Crystal	Case	Functional	Remark	(+1/0) charge transition level above the VBM of amorphous In2O3 [eV]
O vacancy with added NH near the a-HfO2/a-In2O3 interface	5.4 angstroms inside the HfO2 (amorphous) from interface 1	hybrid DFT (HSE06)	one site in one model; a metastable level; this method missed its lab check	1.02